Formula, Space group, System, Method, Remark, Result
monoclinic ordered BeSiAs0.5P1.5, C2, -, SOGGA, -, electron effective mass 0.32 m_0
Ag3Au5, Amm2, -, r2SCAN, without LO-TO splitting, highest phonon wavenumber at q = 0 (without LO–TO splitting) 160 cm⁻¹
rhombohedral ordered Mg0.25Zn0.75Se0.75Te0.25, R3m, -, r2SCAN, -, cell volume per atom 25 Å³ per atom
cubic Zr-Mo-Au compound Zr2MoAu, Fm-3m, under biaxial strain of +1% in the (001) plane, HSE06, -, calculated VBM–CBM gap 0.0 eV
monoclinic ordered Si0.5Ge0.5, P2_1, -, r2SCAN, -, ⟨ε∞⟩ 21.49; long-wavelength index of refraction (isotropic average) 4.636
orthorhombic Zn-Cu-Al compound ZnCuAl, Ama2, -, PBEsol, -, E_f -0.1 eV/atom
orthorhombic Rb-In compound RbIn2, Imma, -, HSE06, -, bulk modulus K 20 GPa
MgCdTeS, Pm, +5.4% shear strain between [001] and [010], HSE06, -, nearest-neighbor distance averaged over all atoms 2.572 Å; shortest S–neighbor distance in the first coordination shell 2.458 Å; longest S bond length in the first coordination shell 2.696 Å
trigonal ordered ScGa0.5Al1.5P3, P31m, -, r2SCAN-L, -, cell volume per atom 22 Å³ per atom
tetragonal Co-Ni-Ga compound CoNi2Ga3, P4/mmm, -, PBEsol, -, bulk modulus K 184 GPa
BeZnS2, P-4m2, -, WC, -, directionally averaged hole effective mass (harmonic mean) 0.434 m_0
Mg2ZnSi, Amm2, -, PBEsol, -, E_f -0.1 eV/atom